Simulation summary

- the gas-phase dissociation tBuOH → CH3C(CH2)(CH3)OH + H, parent molecule: tert-butanol: ωB97M-V//ωB97X-D3(BJ) (remark: not checked against measurements) bond dissociation energy D_0 4.35 eV
- the gas-phase dissociation CuH → Cu + H: B2GP-PLYP-D3(BJ)//ωB97X-D3(BJ) (remark: not checked against measurements) bond dissociation energy D_0 2.59 eV
- gas-phase dissociation GeH3(iPr) → GeH3 + iPr: PBE0-D3(BJ)//ωB97X-D3(BJ) (remark: not checked against measurements) bond dissociation energy D_0 2.89 eV
- gas-phase dissociation HfCl2(OMe) → HfCl2 + OCH3: r2SCAN-D4//ωB97X-D3(BJ) (remark: not checked against measurements) bond dissociation energy D_0 5.31 eV
- dissociation of IrHF2 into IrHF and F in the gas phase: r2SCAN-D4//ωB97X-D3(BJ) (remark: not checked against measurements; a ground state's spin is unsure) bond dissociation energy D_0 5.06 eV
- dissociation of MoCl2(NH2) into MoCl(NH2) and Cl in the gas phase: CCSD(T)//ωB97X-D3(BJ) (remark: not checked against measurements) bond dissociation energy D_0 4.16 eV
- SiF2(OH)2 → SiF2(OH) + OH (gas phase): B2GP-PLYP-D3(BJ)//ωB97X-D3(BJ) (remark: not checked against measurements) bond dissociation energy D_0 5.87 eV
- gas-phase dissociation GeH3(NEtMe) → GeH3 + NEtMe: CCSD(T)//ωB97X-D3(BJ) (remark: not checked against measurements) bond dissociation energy D_0 3.06 eV